Within PBE+U, orthorhombic MnCs2O2 (Ibam) is found to have a largest single-site spin moment (m_max) of 4.460 Bohr magnetons.

A sheet of VSeTe (+2% uniaxial strain along a shortest lattice vector) was studied in PBEsol, where its electron affinity (EA) equals 5.17 eV.

Within PBEsol, Hg5Se4Te (I-4m2) is found to have a length of lattice vector a of 4.414 Å, a unit-cell edge length c of 30.90 Å, a mass density of 7.981 g/cm³ and an avg. NN distance rNN of 2.682 Å.

Within PW91, hexagonal Zr3P2S3 (P-62m) (uniaxial [0001] strain of -1.5%) is found to have a density of states within about 0.2 eV of the Fermi energy of 0.184 states/eV per atom.